## CO loss from the weakly bound gas-phase complex Mo(C$_2$H$_4$)(CO)$_5$⁻ to give Mo(C$_2$H$_4$)(CO)$_4$⁻
ωB97M-V//ωB97X-D3(BJ) results
remark: not checked against measurements
dissociation energy at 0 K: 0.56 eV

## gas-phase F-loss channel [HfHF$_2$]⁺ → [HfHF]⁺ + F
ωB97M-V//ωB97X-D3(BJ) results
remark: not checked against measurements
dissociation energy at 0 K: 6.52 eV

## the gas-phase dissociation RuH2(CO)3⁺ (rearranged) → RuH(CO)3 + H⁺
ωB97M-V//ωB97X-D3(BJ) results
remark: not checked against measurements
dissociation energy at 0 K: 8.66 eV

## gas-phase dissociation W(CO)4(CNMe)⁺ → W(CO)3(CNMe)⁺ + CO, CNMe: methyl isocyanide
ωB97M-V//ωB97X-D3(BJ) results
remark: not checked against measurements; far from the other functionals
dissociation energy at 0 K: 1.70 eV

## the gas-phase dissociation CHFCl2⁻ (in loosely held pieces) → CFCl2⁻ + H
ωB97M-V//ωB97X-D3(BJ) results
remark: not checked against measurements
dissociation energy at 0 K: 2.76 eV

## MnO$_3$Cl⁺(g) dissociating from its rearranged geometry to MnO$_3$(g) and Cl⁺(g)
ωB97M-V//ωB97X-D3(BJ) results
remark: not checked against measurements; unsure, as CCSD(T) disagrees; the double hybrid and the other functionals disagree; spin-contaminated
dissociation energy at 0 K: 4.65 eV

## formation of the NH$_2$⁻ fragment ion from gas-phase GeCl(NH$_2$)$_3$⁻ by neutral loss of GeCl(NH$_2$)$_2$
ωB97M-V//ωB97X-D3(BJ) results
remark: not checked against measurements
dissociation energy at 0 K: 3.10 eV

## cleavage of free CoF$_3$⁺ into CoF$_2$ and F with the charge retained on the F fragment
ωB97M-V//ωB97X-D3(BJ) results
remark: not checked against measurements; a ground state's spin is unsure
dissociation energy at 0 K: 7.00 eV

## cleavage of free TaBr$_4$⁺ into TaBr$_3$ and Br with the charge retained on the Br fragment
ωB97M-V//ωB97X-D3(BJ) results
remark: not checked against measurements; a ground state's spin is unsure
dissociation energy at 0 K: 8.36 eV

## formation of the OH⁻ fragment ion from gas-phase TiCl$_2$(OH)⁻ by neutral loss of TiCl$_2$
ωB97M-V//ωB97X-D3(BJ) results
remark: not checked against measurements; a structure keeps a stray imaginary mode
dissociation energy at 0 K: 4.61 eV

## gas-phase dissociation Sb(OEt)3⁺ (rearranged) → Sb(OEt)2 + OEt⁺ (rearranged)
ωB97M-V//ωB97X-D3(BJ) results
remark: not checked against measurements
dissociation energy at 0 K: 1.08 eV

## TiOI$_2$⁺(g) dissociating from its rearranged geometry to TiOI(g) and I⁺(g)
ωB97M-V//ωB97X-D3(BJ) results
remark: not checked against measurements; unsure, as CCSD(T) disagrees; includes a large, rough spin-orbit shift
dissociation energy at 0 K: 3.67 eV

## gas-phase dissociation AlMe(nBu)⁻ → AlMe + nBu⁻
ωB97M-V//ωB97X-D3(BJ) results
remark: not checked against measurements
dissociation energy at 0 K: 2.60 eV

## gas-phase dissociation Nb(NtBu)Br⁻ → NbBr + NtBu⁻
ωB97M-V//ωB97X-D3(BJ) results
remark: not checked against measurements
dissociation energy at 0 K: 6.51 eV

## gas-phase dissociation SeCl(NEtMe)⁺ → SeCl + NEtMe⁺ (rearranged)
ωB97M-V//ωB97X-D3(BJ) results
remark: not checked against measurements; the ion is at best metastable
dissociation energy at 0 K: -0.58 eV

## the gas-phase dissociation (CF3CO)2O⁻ → CF3C(O)OC(O)CF2 + F⁻, parent molecule: trifluoroacetic anhydride
ωB97M-V//ωB97X-D3(BJ) results
remark: not checked against measurements
dissociation energy at 0 K: 2.75 eV

## gas-phase dissociation ZnEt(SiMe3)⁺ → Zn(SiMe3)⁺ + C2H5
ωB97M-V//ωB97X-D3(BJ) results
remark: not checked against measurements
dissociation energy at 0 K: 1.10 eV

## gas-phase dissociation GaMe3(OH2)⁺ → GaMe3 + H2O⁺
ωB97M-V//ωB97X-D3(BJ) results
remark: not checked against measurements
dissociation energy at 0 K: 4.94 eV